[MACE-MPA-0 (machine-learned potential)] MnZnS2 in Cm, Al substituting for Zn, 1 in 8: energy of substitution = -0.5 eV
[rev-vdW-DF2] ordered W0.5Mo0.5Se2 in Pmma, sulfur-for-selenium substitution (next to 2 Mo and 1 W), on 1 of 16 sublattice sites (remark: doubtful: it includes the strain energy of another functional's geometry): energy of substitution = -0.7 eV
[r2SCAN] NbO in Pm-3m, selenium-for-oxygen substitution, on 1 of 12 sublattice sites: energy of substitution = 6.1 eV
[PBEsol] Ba2SrPt3Sb3 in R32, cadmium-for-antimony substitution, on 1 of 12 sublattice sites: energy of substitution = 1.5 eV
[r2SCAN] ThRu2Ge2 in I4/mmm, silicon-for-germanium substitution, on 1 of 10 sublattice sites: energy of substitution = -0.7 eV
[MACE-MPA-0 (machine-learned potential)] ordered Hf0.25Ti0.75O2 in C222, chlorine-for-oxygen substitution (site 2 of 3), on 1 of 24 sublattice sites: energy of substitution = 3.0 eV
[RPBE] β-NaFeO2-type MgSiN2, antimony-for-silicon substitution, on 1 of 8 sublattice sites (remark: doubtful: it includes the strain energy of another functional's geometry): energy of substitution = 6.5 eV
[revPBE] TaRu2Al in P4/mmm, silver-for-ruthenium substitution, on 1 of 16 sublattice sites (remark: doubtful: it includes the strain energy of another functional's geometry): energy of substitution = 2.4 eV
[PBE] ordered Al0.5In0.5 in P4/mmm, lead-for-indium substitution, on 1 of 16 sublattice sites (remark: doubtful): energy of substitution = 0.2 eV
[PBEsol] InAl4Sb5 in Cm, Ge substituting for Sb (site 2 of 5), 1 in 15 (remark: doubtful): energy of substitution = 0.7 eV
[PBE] Bi2RuFeO6 in R3, Ge substituting for Bi (site 2 of 2), 1 in 6 (remark: not the ground state; doubtful): energy of substitution = 0.3 eV
[LDA] In2PN in P3m1, gallium-for-indium substitution (next to 3 N and 1 P), on 1 of 18 sublattice sites (remark: doubtful: it includes the strain energy of another functional's geometry): energy of substitution = 0.1 eV
[PBEsol] rammelsbergite (NiAs2) in Pnnm, copper-for-nickel substitution, on 1 of 8 sublattice sites: energy of substitution = 1.2 eV
[MACE-MPA-0+D3(BJ) (machine-learned potential)] Al3NPAs in P3m1, silicon-for-phosphorus substitution, on 1 of 4 sublattice sites: energy of substitution = 2.5 eV
[MACE-MPA-0 (machine-learned potential)] CdMg3SeTe3 in Pmm2, indium-for-magnesium substitution (next to 1 Se and 3 Te), on 1 of 12 sublattice sites: energy of substitution = 1.7 eV
[PBEsol] MgZnCl4 in P-4m2, Al substituting for Mg, 1 in 4 (remark: doubtful: it includes the strain energy of another functional's geometry): energy of substitution = 2.7 eV
[PBEsol] TaSnS4, yttrium-for-tantalum substitution in a sheet, on 1 of 6 sublattice sites (remark: doubtful): energy of substitution = -2.1 eV
[PET-OMat-S (machine-learned potential)] In2GaAlAs4 in I-4, Be substituting for Al, 1 in 4: energy of substitution = 0.8 eV
[PBEsol] SnSi2Ge3 in Cm, antimony-for-germanium substitution (site 6 of 6), on 1 of 18 sublattice sites: energy of substitution = 0.8 eV
[PET-OMat-S+D3(BJ) (machine-learned potential)] ordered Ge1.5Si1.5N4 in P-6, carbon-for-nitrogen substitution (next to 3 Ge), on 1 of 16 sublattice sites: energy of substitution = 2.7 eV
[PET-OMat-S (machine-learned potential)] Ta2WTiSi4 in Pmm2, niobium-for-tantalum substitution (next to 6 Si, 2 Ta and 4 W), on 1 of 8 sublattice sites: energy of substitution = -0.1 eV
[r2SCAN] Al2NP in R3m, Si substituting for Al (4-fold site), 1 in 26 (remark: doubtful): energy of substitution = 0.4 eV
[SevenNet-l3i5+D3(BJ) (machine-learned potential)] Janus SnSSe in P3m1, As substituting for S, 1 in 9: energy of substitution = 1.3 eV
[AM05] PbB2GeO6 in R-3, Zn substituting for B, 1 in 8 (remark: doubtful: it includes the strain energy of another functional's geometry): energy of substitution = 4.9 eV
[PBEsol] K4Na4AsPCl2 in Pm, Te substituting for Cl (site 2 of 2), 1 in 4: energy of substitution = 1.0 eV
[r2SCAN] MnS in R-3m, Ga substituting for Mn, 1 in 14 (remark: doubtful): energy of substitution = 1.6 eV
[PBEsol] ordered Cd0.5Zn0.5O in P3m1, bismuth-for-cadmium substitution, on 1 of 9 sublattice sites: energy of substitution = 0.2 eV
[PBEsol] BaMg2Tl in Fm-3m, zinc-for-thallium substitution, on 1 of 8 sublattice sites: energy of substitution = 0.6 eV
[r²SCAN+D3(BJ)] InGaSeTe in R3m, Sb substituting for Te, 1 in 7: energy of substitution = 1.2 eV
[PBEsol] Ge2Si3 in Cm, P substituting for Si (site 4 of 6), 1 in 18: energy of substitution = 0.3 eV
[MACE-MPA-0+D3(BJ) (machine-learned potential)] Ba2ZrSnO6 in Fm-3m, antimony-for-tin substitution, on 1 of 4 sublattice sites: energy of substitution = 0.7 eV
[r2SCAN] Cu3Sn in P63/mmc, antimony-for-tin substitution, on 1 of 6 sublattice sites (remark: doubtful): energy of substitution = 0.2 eV